bare GaN(10-10), surface Ga atom (bonded to H and 3 N; 0.1 Å above the adsorbate-free surface's top heavy atom) beside reacted SiH3(NiPr2) (split into C6H16NSi (on Ga and N) and H (on Ga)), coverage 1.01 per nm²
functional: HSE06 ΔSCF on r2SCAN+rVV10 geometries
remark: its lab check passed, but had no case like this; its calibration, in a metal, may not carry over; other products may be lower
core-level Ga 2p3/2 binding energy (from the vacuum level of the adsorbate-free surface, calibrated to one measured line): 1121.99 eV

the product complex of the gas-phase ligand exchange ZrH2F2 + SiH4 → ZrH3F + SiH3F, singlet
functional: ωB97M-V//ωB97X-D3(BJ)
remark: not checked against measurements
enthalpy at 298 K relative to the separated reactants: 70.6 kJ/mol

3C-SiC (F-43m), Cu on Si's site, charge -1, 2 unpaired electrons
functional: DFT (r2SCAN)
remark: rough, as its electronic state depends on the k-points; sensitive to a small gap between the defect's levels
on-site force constant of Cu (softest direction): 8.7 eV/Å²
on-site force constant of Cu (intermediate direction): 8.7 eV/Å²
on-site force constant of Cu (stiffest direction): 12.7 eV/Å²

a-Co<sub>35</sub>Mo<sub>65</sub>, quenched melt, initial moments set parallel
functional: LDA on PBEsol geometries
remark: a learned potential made the glass
density of states at the Fermi level: 1.1 states/(eV atom)

YAG (YAG) (Ia-3d), copper atom occupying an aluminum lattice site, Wyckoff 16a site with 6 O neighbours, mean distance 1.92 Å, chemical potentials set to the elemental phases
functional: r2SCAN with HSE06 band edges
remark: not checked against measurements
formation energy with Fermi level in mid gap: 7.27 eV
most stable charge with Fermi level in mid gap: -1 e

amorphous InGa<sub>3</sub>Zn<sub>2</sub>O<sub>8</sub> capped with amorphous Al<sub>2</sub>O<sub>3</sub>, O atom (bonded to 3 Al at 1.75 to 1.97 Å; 5.6 Å into the amorphous Al2O3 from the interface) in a stack
functional: PBEsol ΔSCF on HSE06 geometries
remark: atoms' shifts narrowly missed their lab check; one small model of the interface
core-level O 1s binding-energy shift (relative to the mean line inside the amorphous Al2O3): 0.01 eV
initial-state part of the O 1s shift (relative to the mean line inside the amorphous Al2O3): -0.05 eV
final-state (screening) part of the O 1s shift (relative to the mean line inside the amorphous Al2O3): 0.06 eV

interstitial H close to the a-SiO<sub>2</sub>/(010)-oriented β-Ga<sub>2</sub>O<sub>3</sub> interface, within amorphous SiO<sub>2</sub>, 0.6 Å off interface 2, attached to 1 O in charge state q = +1, to 1 Ga in charge state q = -1
functional: TASK
remark: one site in one model; a metastable level in HSE06; the same calculation in HSE06 missed its lab check
transition level above valence band of β-Ga2O3 (0/-1): 1.08 eV

clean Si(100)-p(2×2) surface with asymmetric dimers, N atom (bonded to 2 C and Zr, and to Si of the surface; one of 2 alike) of intact adsorbed Zr(NEtMe)4, θ = 0.42 nm⁻²
functional: r2SCAN ΔSCF on r2SCAN+rVV10 geometries
remark: its lab check passed, but had no case like this; partly dissociated, with a bond stretched by over 18%
core-level N 1s binding energy (from the vacuum level of the adsorbate-free surface, calibrated to one measured line): 404.13 eV

nitrided SiO<sub>2</sub> layer on (11-20)-oriented 4H-SiC, added C atom (bonded to 4 C at 1.65 to 1.71 Å; 3.7 Å into the 4H-SiC from the interface) at C on Si's site (charge 0; 3.7 Å into the 4H-SiC from the interface) in a stack
functional: HSE06 ΔSCF
remark: atoms' shifts narrowly missed their lab check; one small model of the interface
core-level C 1s binding-energy shift (relative to the mean line inside the 4H-SiC without the defect): 3.59 eV

amorphous indium gallium zinc oxide with an atomic ratio of In:Ga:Zn = 2:1:3, O atom (neighbours Ga at 1.82 Å (which has 4 O), Zn at 1.96 Å (4 O), In at 2.12 Å (6 O)), quenched sample no. 7, free of defects, convolved with a 1 eV broadening function, energies calibrated on the observed peak of ZnO
functional: r2SCAN with half a core hole
remark: not checked against measurements; a learned potential made the glass
peak cross-section of the O K-edge absorption (1st of 4 peaks): 0.95 Mb
peak cross-section of the O K-edge absorption (2nd of 4 peaks): 1.20 Mb
peak cross-section of the O K-edge absorption (3rd of 4 peaks): 0.70 Mb
peak cross-section of the O K-edge absorption (4th of 4 peaks): 0.49 Mb

amorphous indium gallium zinc oxide with an atomic ratio of In:Ga:Zn = 5:1:6, O atom (neighbours Ga at 1.82 Å (which has 5 O), Zn at 1.94 Å (4 O), In at 2.10 Å (6 O)), defect-free, melt-quenched sample 6
functional: HSE06 ΔSCF on r2SCAN geometries
remark: not checked against measurements; a learned potential made the glass
core-level O 1s binding-energy shift (relative to its element's mean in the defect-free film): -0.01 eV

HZO (Pc), tantalum atom occupying a hafnium lattice site next to the zirconium vacancy, ordered alloy, ground-state structure in each charge state
functional: DFT (r2SCAN)
remark: not checked against measurements
relaxation volume (charge -3, Fermi level at the valence band top): 5.9 Å³
relaxation volume (charge -3, Fermi level at the conduction band bottom): -0.4 Å³
slope of the formation energy with tensile biaxial strain in the (001) plane (charge -3, Fermi level at the valence band top): -41 meV/%
slope of the formation energy with tensile strain under uniaxial stress along [100] (charge -3, Fermi level at the valence band top): 53 meV/%

reaction Si2H6* → SiH3SiH2* + H* on Si-terminated IrSi(011) (axes b < a < c) precovered with 2.5 CH2CHCH2 per nm², periodic surface cell of 1.57 square nanometres
functional: rev-vdW-DF2
remark: this method missed its lab check on clean surfaces' barriers; it may split as it lands; the saddle has no imaginary mode on a rigid slab; the saddle is mainly another motion than the bond's breaking
activation barrier from the adsorbed reactant: 0.19 eV

bare wurtzite ZnO(10-10), Al atom (in C2H6Al; bonded to 2 C, and to 2 O of the surface) of the adsorbed product of the step AlMe3 → AlMe2* + Me*, coverage 0.75 per nm²
functional: r2SCAN ΔSCF on r2SCAN+rVV10 geometries
remark: not checked against measurements; the product may have lower forms
core-level Al 2p3/2 binding-energy shift (relative to Al bonded to 3 C in gaseous AlMe3): -0.74 eV
initial-state part of the Al 2p3/2 shift (relative to Al bonded to 3 C in gaseous AlMe3): 0.75 eV
final-state (screening) part of the Al 2p3/2 shift (relative to Al bonded to 3 C in gaseous AlMe3): -1.49 eV

second intermediate in the aqueous cleavage of the Si-P bond of SiH2(OH)-PH2 (a cluster model of phosphorus-doped silicon) by NH2O⁻, 3 further explicit waters, etchant at 1 mol/L, associative path; at this point: with the bond broken and a new group on the center
functional: ωB97M-V/SMD//B3LYP-D4
intrinsic atomic orbital charge on the central Si: 1.36 e
intrinsic atomic orbital charge on the leaving P: -0.68 e

monoclinic zirconia, strontium atom occupying a zirconium lattice site, net spin moment: 1 μB for charge +1, 0 μB for charge 0
functional: DFT (r2SCAN)
remark: the same atoms are lower as another defect; the host also self-traps holes; from an extrapolated curve; such barriers missed their lab check, and real ones can be far lower
classical capture barrier from the configuration-coordinate curves (hole capture at charge 0): 0.16 eV
Marcus capture barrier (hole capture at charge 0): 0.18 eV

monoclinic hafnium oxide, tungsten atom occupying a hafnium lattice site next to the oxygen vacancy, on O bonded to 4 Hf at 2.20 Å on average, magnetization 2 μB per cell at charge +2 and 1 μB per cell at charge +1, not the lowest-energy form at charge +2
functional: DFT (r2SCAN)
remark: such energies were too low in their lab check
vertical emission energy if radiative (electron capture at charge +2): 1.28 eV
vertical photoionization energy (electron release from charge +1): 3.28 eV

cubic diamond (carbon), oxygen at a substitutional site next to a carbon vacancy, charge +1, spin 1/2, about Cs symmetry, nucleus: C with 4 C at 1.54 to 1.57 Å, 4.39 Å from the atom with the most spin, mean of 2 alike
functional: DD-PBE0 on HSE06 geometries
remark: may be spin-contaminated
isotropic ¹³C hyperfine coupling a: -16.7 MHz
axial ¹³C hyperfine coupling b (A∥ = a + 2b): -3.00 MHz
net spin on the atom (in its Voronoi cell): -0.024 electrons

amorphous Si3N4 with 4.3 NH2 and 4.3 NH per nm², etch step (*N)2(*NH)Si(OH) + H2O(g) + H2O(g) → (*N)2Si(OH)2···*NH2 + H2O(g) (H2O adding across the Si-N back bond (to *NH), with a second H2O as the proton's relay), at the Si that starts bonded to O at 1.64, N at 1.71, N at 1.79 and N at 1.86 Å, 1.16 nm² cell
functional: RPBE//r2SCAN+rVV10
remark: not checked against measurements; one patch of a glass that a learned potential made; one site of one small amorphous model; the surface is metastable, as it has a lower form
co-adsorption energy of both molecules before reaction (negative if bound): -0.54 eV

α-alumina, vacancy-assisted diffusion of substitutional sulfur on oxygen sites, path: the lowest for long-range travel within one plane, charge 0
functional: DD-r2SCAN
remark: a rival form or path lies close; not checked against measurements
lowest principal value of the saddle's elastic dipole less the ground state's orientation average (positive if it expands the crystal): 1.8 eV
middle principal value of the saddle's elastic dipole less the ground state's orientation average (positive if it expands the crystal): 10.2 eV
highest principal value of the saddle's elastic dipole less the ground state's orientation average (positive if it expands the crystal): 11.8 eV

amorphous oxide of In and Ga in the atomic ratio 1:5, Ga atom (bonded to 4 O; 4.00 Å from the defect) at an O vacancy with one H 4.1 Å away (charge +1; as H on metal; the missing O was bonded to 3 Ga; the metals nearest to the vacant site are Ga at 2.2 Å, Ga at 2.6 Å, Ga at 2.9 Å, Ga at 3.1 Å and Ga at 3.1 Å)
functional: DFT (r2SCAN)
remark: not checked against measurements; a learned potential made the glass; without the cell's charged background, about 0.2 eV higher per unit of positive charge; with the core hole its sign may differ
initial-state Ga 1s binding-energy shift (relative to its element's mean in the defect-free film): -0.01 eV
initial-state Ga 1s binding-energy shift (relative to the same atom without the defect): 0.02 eV

magnesium oxide (Fm-3m), nitrogen atom occupying an oxygen lattice site next to a nitrogen atom occupying an oxygen lattice site, charge -1, spin 1/2, about D2h symmetry, nucleus: Mg with 2 N at 2.09 to 2.10 Å and 4 O at 2.11 to 2.16 Å, 2.09 Å from the atom with the most spin, mean of 2 alike
functional: r2SCAN on HSE06 geometries
remark: the isotropic part lacks core polarization
isotropic ²⁵Mg hyperfine coupling a: 7.65 MHz
axial ²⁵Mg hyperfine coupling b (A∥ = a + 2b): -0.78 MHz

C-type yttrium oxide, germanium atom occupying an yttrium lattice site next to a nitrogen atom occupying an oxygen lattice site, charge +3, spin 1/2, on the Y site with 6 O at a mean 2.28 Å, about C1 symmetry, nucleus: O with 1 Ge at 1.94 Å and 3 Y at 2.34 to 2.40 Å, 2.87 Å from the atom with the most spin
functional: PBEsol on HSE06 geometries
isotropic ¹⁷O hyperfine coupling a: -7.29 MHz
axial ¹⁷O hyperfine coupling b (A∥ = a + 2b): -4.30 MHz
quadrupole coupling eQVzz/h of ¹⁷O: -4.37 MHz
net spin on the atom (in its Voronoi cell): 0.027 electrons

boron nitride (F-43m), magnesium atom occupying a boron lattice site next to a silicon atom occupying a boron lattice site, charge +1, spin 1/2, about Cs symmetry, nucleus: B with 4 N at 1.55 to 1.57 Å, 2.7 Å from the atom with the most spin
functional: r2SCAN on HSE06 geometries
remark: in a test radical the isotropic part was over 25% off the all-electron value
isotropic ¹¹B hyperfine coupling a: -5.05 MHz
axial ¹¹B hyperfine coupling b (A∥ = a + 2b): 0.53 MHz